Computed values

At the DFT-r2SCAN level, Hf₄NiGe₄ [C2/m, No. 12] shows a bulk modulus of 150 GPa.

According to r2SCAN+rVV10, a (711̄)-oriented surface of HfZr₄O [C2/c, No. 15] has a work function of 3.45 eV.

At the r2SCAN+rVV10 level, C6H5O4N2F [P21/c] shows a bulk modulus of 15 GPa.

At the DFT-r2SCAN level, Fe₄Ni [I4/m, No. 87] shows a surface energy of the lowest termination of the easiest face of 2.37 J/m² and a work function of the lowest termination of the easiest face of 4.78 eV.